DFT results

* W(NtBu)2(NMe2)2 adsorbed on amorphous SiO2 with 4.1 OH per nm², coverage 0.34 per nm², intact: r²SCAN+rVV10 (remark: one small patch, and a learned potential made the glass; the surface is metastable, as it has a lower form) O-H(surf)···N hydrogen bond length (shortest, H···N) 1.82 Å, largest change in d(W–N) from the free to the adsorbed molecule 0.032 Å, largest change in d(C–N) from the free to the adsorbed molecule 0.023 Å
* MeCHO adsorbed on hydroxylated α-Al2O3(0001), with 15.3 bridging OH per nm², coverage 0.73 per nm², intact: r²SCAN+rVV10 min. d(H···O), H-bond with surface O-H as the donor 1.97 Å, largest change in d(C–O) from the free to the adsorbed molecule 0.012 Å, largest change in d(C–H) from the free to the adsorbed molecule -0.008 Å, largest change in C-C bond length on adsorption -0.004 Å